Relaxed structures from a DFT study of an O vacancy near the interface of amorphous HfO2 on monolayer WSe2

They can include metastable forms and reference structures, such as a clean host or a free molecule. Learned potentials proposed many of the starting structures, and made any amorphous part.

A periodic cell (H16Hf100O207Se64W32, charge +1, net moment 1 μB), relaxed in HSE06+D3(BJ):
419
Lattice="13.1978 11.4296 0 -13.1978 11.4296 0 0 0 20.1295" pbc="T T T"
Se 6.958 14.94 1.547
Se -2.883 3.506 1.579
Se -4.566 6.403 1.565
Se -1.25 6.367 1.616
Se 5.268 6.355 1.642
Se 0.368 9.226 1.639
Se 6.973 9.246 1.601
Se 10.279 9.234 1.605
Se -9.574 9.282 1.642
Se -6.211 9.275 1.612
Se -2.908 9.251 1.617
Se -4.577 12.104 1.641
Se -1.282 12.087 1.637
Se 1.985 12.07 1.644
Se 5.287 12.106 1.62
Se 8.641 12.081 1.568
Se 11.938 12.091 1.625
Se -6.255 14.92 1.645
Se -2.938 14.92 1.633
Se 0.342 14.931 1.615
Se 3.619 14.916 1.615
Se -4.598 17.803 1.604
Se -1.29 17.792 1.603
Se 1.987 17.811 1.618
Se 5.268 17.812 1.579
Se 0.361 20.667 1.625
Se 0.391 3.5 1.653
Se 3.646 3.479 1.708
Se 2.01 6.363 1.667
Se 3.618 9.257 1.651
Se -11.195 12.093 1.679
Se -7.898 12.117 1.675
W -6.233 5.424 3.184
W -2.925 5.416 3.223
W -7.895 8.303 3.223
W -4.571 8.292 3.243
W 5.301 8.31 3.243
W 8.617 8.29 3.245
W 6.982 11.161 3.233
W 5.311 14.021 3.241
W 8.629 13.998 3.199
W 3.633 16.836 3.237
W -1.285 2.558 3.281
W 0.349 5.41 3.299
W 3.643 5.406 3.318
W -1.284 8.267 3.276
W 2.008 8.282 3.307
W -12.845 11.124 3.308
W -9.543 11.14 3.318
W -2.927 11.138 3.287
W 0.353 11.127 3.306
W 3.65 11.147 3.297
W 10.27 11.142 3.255
W -6.225 11.153 3.295
W -7.876 13.997 3.345
W -4.592 13.998 3.306
W -1.294 13.986 3.291
W 1.988 13.98 3.281
W -6.241 16.842 3.261
W -2.936 16.845 3.254
W 0.341 16.843 3.26
W -1.289 19.695 3.262
W 2.004 19.711 3.279
W 2.002 2.542 3.355
Se -4.594 6.36 4.85
Se 7.002 14.968 4.837
Se 5.314 17.803 4.821
Se -2.962 3.526 4.887
Se -1.319 6.362 4.931
Se 1.978 6.372 4.945
Se 5.318 6.411 4.878
Se -9.523 9.206 4.934
Se -6.237 9.211 4.901
Se -2.938 9.22 4.928
Se 3.676 9.24 4.942
Se 10.261 9.234 4.91
Se 6.967 9.258 4.886
Se 5.35 12.131 4.909
Se 8.62 12.118 4.885
Se 11.891 12.086 4.941
Se 3.646 14.946 4.899
Se -2.935 14.966 4.937
Se 0.349 14.958 4.93
Se -4.584 17.81 4.89
Se -1.299 17.797 4.922
Se 1.992 17.789 4.898
Se 0.349 20.634 4.939
Se 0.325 3.518 4.964
Se 3.663 3.514 5.011
Se 0.348 9.219 4.953
Se -11.201 12.052 4.987
Se -7.847 12.095 5.004
Se -4.571 12.087 4.955
Se -1.292 12.089 4.955
Se 2.005 12.089 4.953
Se -6.228 14.953 4.99
H -7.359 6.655 7.035
H 5.914 6.672 7.025
H 2.872 5.815 7.122
H 2.865 17.213 7.105
H -4.687 7.025 7.304
O 5.44 14.889 7.252
H -4.699 18.539 7.301
H 0.426 0.369 7.527
H 0.369 11.82 7.538
O 3.575 6.175 7.675
O 0.125 10.9 7.717
O 0.985 13.553 7.75
O 3.544 17.548 7.699
O 0.177 22.308 7.696
O 1.018 2.097 7.769
O -2.19 2.541 7.79
O -2.151 13.891 7.832
O -7.048 6.313 7.882
O 6.203 6.298 7.87
Hf -7.081 12.915 7.94
O -4.771 7.701 7.986
O 8.409 7.781 7.987
Hf 5.984 13.187 8.062
O -10.372 9.41 8.213
O 2.834 9.444 8.175
O -9.077 12.419 8.296
O 4.043 12.426 8.261
O -5.14 12.696 8.398
O 7.99 12.805 8.426
O -0.053 5.027 8.521
O 1.054 7.7 8.532
O -0.092 16.514 8.463
Hf -0.471 3.148 8.599
Hf -0.466 14.639 8.589
O 1.063 19.117 8.552
Hf 5.003 16.151 8.723
Hf 4.93 4.927 8.818
O -7.077 11.054 8.79
O -1.243 8.645 8.902
O 6.049 11.195 8.931
O -1.242 20.082 8.914
O -2.481 6.388 9.02
O -2.509 17.845 9.008
O 3.223 3.858 9.115
Hf 2.988 7.63 9.091
Hf 0.636 9.683 9.105
Hf -10.734 13.334 9.08
Hf 2.415 13.347 9.072
O -7.214 14.546 9.091
Hf 3.014 18.957 9.122
Hf 0.679 21.091 9.089
O 3.18 15.254 9.156
Hf -3.165 8.246 9.298
O -8.172 8.546 9.32
O 5.062 8.604 9.271
Hf -9.077 10.474 9.263
Hf 4.106 10.538 9.264
Hf 9.935 13.471 9.298
Hf -3.176 19.709 9.311
Hf -3.209 13.433 9.366
Hf -0.44 6.694 9.547
Hf -6.344 7.466 9.466
Hf 6.851 7.544 9.48
O -4.381 15.167 9.528
O 8.794 15.184 9.592
Hf -0.446 18.147 9.554
O -3.286 11.168 9.744
O 9.872 11.223 9.67
O 5.838 14.346 9.68
O -5.055 9.169 9.837
O -11.04 11.435 9.831
O 2.12 11.425 9.797
O 8.122 9.222 9.86
Hf -5.316 11.193 9.858
Hf 7.818 11.261 9.873
O -1.412 1.339 10.182
O 0.876 2.895 10.224
O 4.191 6.213 10.157
O 0.837 14.346 10.217
O -6.712 16.902 10.198
O 6.517 16.9 10.18
O 4.139 17.527 10.189
O -1.875 3.637 10.309
O -1.46 12.742 10.345
O -1.88 15.063 10.296
Hf -3.256 16.619 10.538
Hf -3.253 5.179 10.588
O 1.721 6.24 10.595
O 2.275 9.041 10.603
O 1.681 17.665 10.601
O 2.248 20.482 10.638
O -4.379 7.014 10.706
O -4.398 18.476 10.697
O -0.12 10.568 10.921
Hf -5.92 14.804 10.864
O -0.155 22.001 10.897
Hf 2.312 4.323 11.024
O -4.788 12.898 11.008
Hf 7.316 14.764 11.013
Hf 2.359 15.769 11.023
O 8.394 12.891 11.062
O -9.943 13.649 11.079
O 3.193 13.571 11.118
O -0.045 8.001 11.18
O -2.684 8.953 11.217
O -0.06 19.432 11.205
O -2.699 20.424 11.224
O -8.824 10.773 11.302
O 4.299 10.788 11.332
Hf 11.156 11.138 11.275
O -1.605 6.07 11.38
Hf -2.015 11.069 11.4
O -1.641 17.502 11.378
O -6.778 7.843 11.555
O 6.398 7.869 11.565
O -6.089 10.491 11.651
O 7.078 10.514 11.689
Hf -0.571 2.634 11.774
Hf -11.546 10.938 11.839
Hf 1.722 11 11.82
Hf -0.562 14.038 11.81
Hf 5.25 6.103 11.934
Hf 5.254 17.505 11.891
O -6.932 13.316 12.043
O -4.435 15.772 11.996
O -4.337 4.343 12.103
Hf 1.739 7.726 12.118
Hf -4.717 8.725 12.059
Hf 8.465 8.782 12.082
Hf 1.743 19.142 12.138
O 3.741 4.766 12.339
O 6.308 13.336 12.288
O 0.864 4.213 12.385
Hf -8.813 12.705 12.373
Hf 4.399 12.736 12.418
O 0.866 15.627 12.381
O 3.773 16.141 12.376
O 3.857 19.249 12.44
O 3.84 7.826 12.459
O -6.907 15.838 12.471
O 6.341 15.867 12.525
O 0.74 1.225 12.642
Hf -7.88 9.368 12.573
Hf 5.286 9.401 12.605
O 0.777 12.658 12.638
O 11.227 12.704 12.625
Hf -1.48 7.64 12.654
Hf -1.486 19.073 12.665
O -1.909 12.631 12.801
O -3.817 10.667 12.865
O 9.369 10.652 12.893
Hf -5.548 11.969 13.056
Hf 7.65 11.952 13.144
O 1.381 9.491 13.153
O 1.38 20.874 13.181
O -1.409 3.69 13.324
O -10.262 11.596 13.29
O 2.961 11.611 13.339
O -1.471 15.127 13.29
O -3.436 8.041 13.501
O 0.445 18.427 13.549
O -3.456 19.51 13.543
O 0.46 7.046 13.563
O -1.278 9.525 13.644
O -7.57 11.342 13.575
O 5.595 11.304 13.616
O -6.019 8.933 13.672
O 7.141 8.952 13.701
O -4.647 13.693 13.716
O -1.221 20.873 13.747
O 8.588 13.673 13.789
O -9.516 13.911 13.926
Hf 7.867 15.65 13.929
Hf -5.36 15.659 13.854
O 3.696 13.924 13.973
Hf 0.021 5.029 14.142
O -5.185 6.216 14.106
O -1.746 6.181 14.141
O 5.239 6.303 14.059
Hf -0.035 16.44 14.094
O -1.795 17.62 14.141
O -5.238 17.653 14.099
O 5.284 17.757 14.053
Hf -2.64 2.378 14.226
Hf -2.685 13.829 14.262
Hf 4.282 4.345 14.405
Hf -11.334 12.951 14.439
Hf 4.32 15.803 14.421
Hf 1.883 12.982 14.452
O 2.701 5.587 14.594
O -8.336 9.02 14.594
O 4.799 9.011 14.627
O 2.767 17.053 14.606
O 0.676 3.109 14.841
Hf -2.954 10.039 14.787
Hf 10.3 9.954 14.794
O 0.633 14.516 14.809
Hf 0.356 9.448 15.032
O -6.951 15.265 15.015
O -3.592 4.238 15.144
Hf -6.516 7.551 15.08
Hf 6.611 7.565 15.085
O -5.495 11.371 15.052
O 7.653 11.444 15.137
O 10.485 11.994 15.129
O 6.268 15.308 15.09
O -3.613 15.687 15.095
Hf 0.393 20.769 15.137
Hf -3.426 6.485 15.165
Hf -3.478 17.902 15.178
Hf 3.479 7.289 15.261
O -3.022 12.095 15.317
Hf 3.57 18.745 15.26
O -11.975 11.248 15.428
O 1.247 11.255 15.431
Hf -7.538 10.752 15.524
Hf 5.601 10.773 15.573
O 2.021 8.571 15.774
O 2.224 20.117 15.782
O -2.996 8.348 15.927
O -1.248 10.357 15.977
O -2.963 19.711 16.008
O -1.715 2.598 16.099
O -1.724 14.026 16.111
O -0.074 16.575 16.099
O -0.059 5.177 16.16
O -1.229 21.607 16.158
O 2.305 2.069 16.447
O -5.208 6.871 16.442
O 7.929 6.948 16.437
O -7.944 7.131 16.414
O 5.168 7.113 16.404
O 4.241 3.978 16.494
O 2.269 13.528 16.464
O 4.237 15.404 16.52
O -6.49 9.385 16.578
O 6.609 9.396 16.633
O -7.095 12.571 16.612
O 6.044 12.57 16.704
O -0.015 19.29 16.661
O -9.143 11.088 16.788
O 3.992 11.105 16.823
O -5.052 14.275 16.841
Hf 0.228 3.207 16.905
O -0.346 8.025 16.876
Hf -4.874 12.199 16.895
O 8.109 14.282 16.916
Hf 0.22 14.647 16.882
O 9.557 10.622 16.976
Hf 8.232 12.198 17.017
Hf -6.988 14.795 17.017
O -2.985 5.811 17.085
O 2.927 6.589 17.078
O -3.561 10.583 17.131
Hf -1.811 12.001 17.146
Hf 11.413 11.986 17.054
Hf 6.187 14.841 17.092
O -3.141 17.235 17.127
O 3.023 18.031 17.08
Hf -3.119 3.702 17.259
Hf -3.108 15.149 17.303
Hf -11.238 11.573 17.383
Hf 1.929 11.602 17.41
O 0.081 1.172 17.562
O 0.071 12.624 17.592
Hf 1.647 8.004 17.842
Hf -2.372 8.883 17.799
Hf -0.732 17.618 17.827
Hf 1.768 19.448 17.828
Hf -0.838 6.1 17.927
O 9.95 13.058 17.927
Hf -2.617 20.403 17.882
O -3.238 13.102 18.005
O -6.745 16.566 17.966
O 6.474 16.582 18.044
Hf 3.221 3.098 18.052
Hf 3.196 14.581 18.076
O -1.296 15.586 18.13
O -1.305 4.073 18.168
Hf 4.697 6.451 18.215
Hf 4.78 17.921 18.237
Hf -4.998 6.447 18.326
O 1.385 9.959 18.294
O 1.406 15.236 18.331
Hf -5.077 17.818 18.294
O 1.401 21.381 18.275
O 1.429 3.743 18.354
Hf -8.092 11.928 18.396
Hf -6.092 9.442 18.539
O -5.864 11.485 18.508
Hf 5.037 11.956 18.457
O -4.311 8.385 18.604
Hf 6.936 9.395 18.607
O 7.281 11.441 18.604
O -7.957 14.004 18.61
O 8.776 8.388 18.674
O -1.441 10.529 18.688
O 5.203 14.026 18.672
O 11.547 10.619 18.75
O -10.063 12.554 18.763
O 3.084 12.595 18.788
O -1.853 18.909 18.811
O -4.18 4.582 18.937
O 0.785 6.61 18.893
O -1.958 7.371 18.943
O 6.399 7.446 18.929
O -6.697 7.504 18.914
O 3.566 8.044 18.95
H -0.497 10.41 18.888
O 0.835 18.072 18.871
O -4.241 15.978 18.965
O 3.671 19.52 18.959
H -0.74 21.91 19.043
O 3.635 4.929 19.15
O 3.642 16.416 19.141
H -9.024 8.918 19.179
H 4.036 8.876 19.196
O -7.901 10.106 19.17
O 5.167 10.103 19.2
H 2.734 16.75 19.249
H 2.72 5.232 19.283
H 8.495 15.447 19.513
H -4.735 15.4 19.553

A periodic cell (H16Hf100O207Se64W32), relaxed in HSE06+D3(BJ):
419
Lattice="13.1978 11.4296 0 -13.1978 11.4296 0 0 0 20.1295" pbc="T T T"
Se -4.595 6.379 1.547
Se 6.934 14.918 1.544
Se -2.91 3.485 1.561
Se 0.359 3.483 1.61
Se 5.257 6.348 1.597
Se -1.281 6.352 1.581
Se 1.984 6.355 1.621
Se -9.601 9.246 1.621
Se -6.24 9.249 1.585
Se -2.929 9.233 1.592
Se 0.347 9.218 1.612
Se 6.968 9.232 1.584
Se 10.264 9.216 1.591
Se 3.604 9.251 1.622
Se -11.225 12.069 1.636
Se -7.922 12.097 1.616
Se -4.591 12.086 1.599
Se -1.295 12.078 1.619
Se 1.969 12.059 1.635
Se 5.273 12.088 1.613
Se 8.62 12.062 1.558
Se 11.912 12.067 1.601
Se -6.266 14.909 1.601
Se -2.945 14.908 1.61
Se 0.33 14.916 1.613
Se 3.602 14.895 1.619
Se -4.601 17.791 1.582
Se -1.297 17.769 1.602
Se 1.969 17.783 1.618
Se 5.242 17.783 1.575
Se 0.341 20.638 1.61
Se 3.621 3.463 1.65
W -2.947 5.399 3.202
W -1.303 8.25 3.248
W -7.918 8.281 3.205
W -4.593 8.274 3.215
W 5.284 8.292 3.212
W 8.603 8.271 3.232
W -6.251 11.14 3.246
W 6.964 11.139 3.225
W 10.252 11.122 3.242
W 5.294 13.998 3.241
W 8.611 13.978 3.19
W -6.258 16.829 3.222
W -2.953 16.826 3.24
W 3.615 16.815 3.242
W 6.945 16.836 3.178
W -1.304 2.539 3.254
W 1.979 2.529 3.304
W 0.328 5.393 3.256
W 3.62 5.389 3.261
W 1.989 8.266 3.273
W -9.563 11.123 3.271
W -2.95 11.123 3.257
W 0.333 11.11 3.289
W 3.632 11.129 3.284
W -7.903 13.976 3.287
W -4.608 13.979 3.265
W -1.313 13.97 3.279
W 1.969 13.96 3.282
W 0.326 16.823 3.265
W -1.307 19.676 3.253
W 1.984 19.689 3.269
W 0.334 22.535 3.281
Se -4.609 6.35 4.835
Se 5.288 6.38 4.829
Se 6.988 14.95 4.833
Se 5.298 17.791 4.819
Se -2.972 3.509 4.87
Se 0.314 3.504 4.925
Se -1.331 6.344 4.899
Se 1.963 6.348 4.9
Se -9.542 9.203 4.91
Se -6.256 9.209 4.87
Se -2.959 9.206 4.898
Se 0.33 9.196 4.928
Se 3.657 9.212 4.916
Se 6.945 9.23 4.87
Se 10.243 9.217 4.9
Se -11.213 12.045 4.944
Se -7.888 12.071 4.931
Se -4.603 12.07 4.914
Se -1.32 12.067 4.936
Se 1.984 12.062 4.945
Se 5.331 12.104 4.904
Se 8.604 12.098 4.876
Se 11.88 12.072 4.919
Se -6.254 14.94 4.928
Se -2.966 14.94 4.917
Se 0.326 14.933 4.93
Se 3.63 14.923 4.903
Se -4.61 17.785 4.868
Se -1.322 17.779 4.917
Se 1.976 17.775 4.902
Se 0.331 20.624 4.925
Se 3.641 3.497 4.951
H 5.826 6.783 6.968
H 2.789 5.859 7.149
H -7.362 6.693 7.056
H 2.846 17.205 7.164
H -4.668 7.05 7.346
O 5.45 14.889 7.255
H -4.695 18.565 7.261
H 0.439 0.385 7.529
H 0.36 11.851 7.548
O 3.515 6.234 7.66
O 0.117 10.926 7.715
O 3.551 17.564 7.713
O 0.198 22.318 7.681
O 1.038 2.123 7.769
O -2.149 2.522 7.823
O 6.141 6.404 7.798
O 0.979 13.55 7.761
O -2.135 13.915 7.807
O -7.044 6.333 7.891
O 8.424 7.806 7.947
O -4.762 7.726 8.025
Hf 5.988 13.196 8.087
O -10.341 9.398 8.229
O 2.808 9.473 8.196
Hf -7.031 12.919 8.18
O 4.046 12.434 8.282
O -9.046 12.412 8.364
O -5.031 12.655 8.363
O 7.994 12.829 8.448
O -0.074 16.527 8.441
O -0.056 5.079 8.502
O 1.021 7.744 8.537
Hf -0.436 3.198 8.601
O -7.036 10.883 8.648
Hf -0.468 14.655 8.596
O 1.069 19.129 8.552
Hf 5.006 16.162 8.717
Hf 4.915 5.008 8.782
O -1.26 8.69 8.949
O 6.058 11.187 8.927
O -1.235 20.077 8.899
O -2.507 17.831 8.979
O 3.225 3.866 9.081
O -2.482 6.426 9.067
Hf 2.944 7.654 9.116
Hf 0.616 9.721 9.117
Hf -10.713 13.341 9.087
Hf 2.408 13.357 9.085
O -7.187 14.726 9.055
O 3.181 15.25 9.123
Hf 0.686 21.102 9.085
Hf -9.014 10.463 9.241
Hf 3.006 18.953 9.16
O 5.008 8.592 9.29
Hf 4.099 10.552 9.276
Hf -3.219 13.388 9.309
Hf 9.977 13.487 9.343
Hf -3.168 19.693 9.292
Hf 6.847 7.6 9.43
Hf -3.178 8.286 9.358
O -8.196 8.474 9.386
Hf -6.338 7.48 9.5
O -4.374 15.124 9.502
Hf -0.449 18.145 9.546
Hf -0.441 6.725 9.584
O 8.812 15.2 9.619
O 9.89 11.265 9.711
O 5.847 14.37 9.69
O 8.151 9.248 9.835
O -3.311 11.137 9.764
O -11.042 11.435 9.819
O 2.114 11.441 9.832
O -5.075 9.165 9.91
Hf -5.383 11.215 9.876
Hf 7.838 11.279 9.871
O 6.434 5.677 10.116
O 0.888 2.919 10.222
O 4.048 6.135 10.194
O 0.858 14.376 10.222
O 6.493 16.935 10.184
O 4.065 17.426 10.24
O -1.425 1.35 10.288
O -1.852 3.656 10.305
O -1.45 12.752 10.3
O -1.843 15.092 10.294
Hf -3.272 16.594 10.516
Hf -3.236 5.199 10.62
O 1.63 6.263 10.597
O 2.246 9.056 10.625
O 1.652 17.688 10.605
O -4.392 18.48 10.668
O 2.228 20.488 10.651
O -4.373 7.021 10.765
Hf -5.911 14.645 10.816
O -0.143 10.587 10.945
O -0.151 22.004 10.888
Hf 2.35 4.371 10.99
Hf 7.33 14.775 11.024
Hf 2.4 15.797 11.011
O -4.733 12.883 11.061
O 8.397 12.908 11.09
O 3.213 13.612 11.122
O -9.916 13.668 11.077
O -0.068 8.031 11.225
O -0.079 19.437 11.207
O -2.701 20.433 11.199
O -2.69 8.954 11.286
O -8.802 10.76 11.288
O 4.318 10.802 11.332
Hf 11.162 11.117 11.34
O -1.591 6.068 11.425
Hf -2.044 11.107 11.383
O -1.67 17.521 11.357
O 6.404 7.915 11.541
O -6.791 7.839 11.606
O -6.093 10.491 11.706
O 7.09 10.532 11.675
Hf -0.551 2.635 11.796
Hf -11.532 10.959 11.805
Hf -0.552 14.073 11.795
Hf 5.259 6.123 11.884
Hf 1.69 10.988 11.85
Hf 5.236 17.5 11.91
Hf 8.472 8.768 12.045
O -4.396 15.693 11.966
O -4.324 4.354 12.128
Hf 1.729 7.735 12.148
Hf -4.736 8.752 12.109
Hf 1.711 19.158 12.14
O -6.878 13.343 12.24
O 3.757 4.764 12.344
O 6.296 13.352 12.287
O -6.869 15.863 12.344
O 0.886 4.222 12.37
O 3.845 7.841 12.446
Hf -8.776 12.698 12.35
Hf 4.391 12.743 12.422
O 0.893 15.67 12.383
O 3.778 16.117 12.42
O 3.824 19.236 12.449
O 6.366 15.893 12.52
O 0.767 1.234 12.624
Hf -7.905 9.366 12.598
Hf 5.305 9.408 12.588
Hf -1.491 7.656 12.691
O 0.775 12.679 12.656
O 11.274 12.666 12.745
Hf -1.504 19.068 12.652
O -1.909 12.668 12.75
O -3.807 10.658 12.917
O 9.382 10.671 12.877
Hf -5.534 11.954 13.123
Hf 7.646 11.968 13.122
O 1.39 9.476 13.179
O 1.356 20.914 13.176
O -1.43 3.704 13.311
O -10.24 11.601 13.26
O 2.956 11.61 13.338
O -1.412 15.128 13.323
O -3.458 19.466 13.482
O 0.451 7.043 13.583
O -3.452 8.09 13.6
O -7.594 11.307 13.598
O 5.611 11.314 13.614
O 0.439 18.489 13.594
O -6.061 8.941 13.725
O 7.179 8.949 13.678
O -1.237 9.486 13.732
O -1.283 20.932 13.671
O -4.617 13.67 13.772
O 8.568 13.693 13.793
Hf -5.365 15.631 13.781
O -9.501 13.907 13.913
Hf 7.862 15.666 13.939
O 5.279 6.303 14.016
O 3.696 13.907 14.001
O -5.212 17.622 14.042
Hf 0.003 5.027 14.101
Hf 0.026 16.455 14.128
O -1.759 17.604 14.129
O 5.236 17.74 14.076
O -5.211 6.231 14.15
O -1.774 6.197 14.171
Hf -2.656 13.821 14.249
Hf -2.66 2.398 14.255
Hf 4.282 4.357 14.374
Hf -11.306 12.965 14.415
Hf 1.877 12.963 14.467
Hf 4.283 15.79 14.451
O 2.73 5.621 14.576
O -8.406 9.008 14.624
O 4.857 9.002 14.606
O 2.699 17.029 14.621
O 0.674 3.095 14.803
Hf -2.907 9.989 14.828
Hf 10.246 10.021 14.777
O 0.678 14.544 14.85
Hf 6.667 7.539 15.042
O -6.951 15.274 14.979
Hf -6.573 7.547 15.104
Hf 0.387 9.366 15.118
O -5.526 11.386 15.109
O 7.694 11.371 15.107
O 6.246 15.299 15.077
O -3.62 15.674 15.082
Hf -3.455 17.886 15.125
Hf 0.346 20.843 15.053
O -3.583 4.263 15.158
Hf -3.447 6.497 15.21
Hf 3.548 7.307 15.241
O -2.912 12.05 15.263
O 10.233 12.076 15.285
Hf 3.494 18.726 15.269
O -11.948 11.247 15.411
Hf -7.572 10.752 15.542
O 1.244 11.251 15.451
Hf 5.641 10.743 15.558
O 2.202 8.672 15.774
O 2.043 20.014 15.786
O -3.001 19.755 15.914
O -2.947 8.315 16.042
O -1.253 21.747 16.012
O -1.703 2.591 16.107
O -0.045 5.152 16.106
O -1.224 10.28 16.088
O -1.709 14.028 16.106
O -0.061 16.606 16.155
O 2.298 2.082 16.434
O -8.019 7.104 16.421
O 5.239 7.102 16.376
O -5.222 18.302 16.391
O 4.238 3.985 16.472
O -5.25 6.927 16.478
O 2.287 13.51 16.487
O 4.233 15.404 16.549
O -6.568 9.369 16.617
O 6.683 9.366 16.593
O -7.131 12.578 16.634
O -0.064 7.909 16.676
O 6.086 12.57 16.653
O -9.177 11.099 16.797
O 4.038 11.085 16.817
Hf 0.239 3.215 16.873
Hf -4.925 12.207 16.945
Hf 8.316 12.199 16.938
O -5.069 14.284 16.86
O 8.136 14.28 16.881
Hf 0.231 14.645 16.91
O -0.319 19.446 16.85
Hf -7 14.826 16.994
O -3.062 5.827 17.147
O 3.006 6.588 17.059
O -3.633 10.606 17.09
O 9.631 10.59 17.128
Hf -1.797 11.998 17.117
Hf 11.401 12 17.127
Hf 6.198 14.795 17.066
O -3.025 17.231 17.066
O 2.936 18.028 17.092
Hf -3.095 3.726 17.29
Hf -3.121 15.135 17.253
Hf -11.248 11.596 17.383
Hf 1.947 11.577 17.408
O 0.09 1.187 17.572
O 0.075 12.612 17.594
Hf -0.76 6.181 17.823
Hf 1.751 8.011 17.814
Hf 1.658 19.441 17.842
Hf -2.384 20.323 17.772
Hf -2.608 8.954 17.933
Hf -0.832 17.54 17.907
Hf 3.22 3.136 18.038
O -3.252 13.088 17.969
O 9.973 13.101 17.994
O -6.717 16.565 17.968
O 6.443 16.563 18.027
O -1.276 4.143 18.127
Hf 3.209 14.532 18.096
Hf 4.776 6.465 18.198
O -1.313 15.52 18.165
Hf 4.698 17.892 18.235
O 1.43 3.776 18.327
Hf -5.088 6.394 18.337
O 1.393 9.944 18.292
Hf -5.003 17.857 18.273
O 1.392 21.396 18.287
Hf 5.091 11.921 18.428
Hf -8.125 11.961 18.408
O 1.415 15.186 18.376
Hf 7.086 9.416 18.544
O -5.916 11.462 18.538
O 7.329 11.464 18.534
O 8.872 8.368 18.577
Hf -6.23 9.417 18.585
O -7.965 14.03 18.603
O -4.41 8.379 18.718
O 11.748 10.533 18.688
O -1.567 10.58 18.749
O 5.229 13.997 18.66
O 3.123 12.549 18.792
O -10.085 12.589 18.761
O 0.83 6.627 18.85
O -6.792 7.469 18.931
O -1.842 7.467 18.872
O 6.489 7.47 18.895
O 3.667 8.064 18.934
O -4.194 16.003 18.928
O 0.78 18.048 18.888
O -1.961 18.809 18.911
H -0.506 21.843 18.886
O -4.226 4.552 18.954
H -0.637 10.422 18.972
O 3.575 19.497 18.951
O 3.66 4.96 19.126
H 2.75 5.287 19.24
H -9.144 8.899 19.185
H 4.167 8.89 19.162
O -8.001 10.116 19.182
O 5.28 10.086 19.177
O 3.611 16.383 19.16
H 2.691 16.686 19.261
H -4.722 15.433 19.492
H 8.464 15.391 19.517
